{"formula": "PdRuF₆", "sg": "R3̄, no. 148", "case": "(0001) biaxial strain, ε∥ = +1%, ε⊥ = 0", "xc": "r²SCAN", "wavenumber of the lowest-lying optical phonon at the Brillouin zone centre (negative if imaginary) [1/cm]": -862.5}